Calculated properties

Within PET-MAD-S 1.6 (machine-learned potential), LaScPt2Ga2 in P-3m1, trigonal (remark: without LO-TO splitting) is found to have a top optical phonon of 215 cm-1.
TaNbW6 in P4/mmm was studied in r2SCAN (remark: without LO-TO splitting), where its top optical phonon equals 258 cm-1.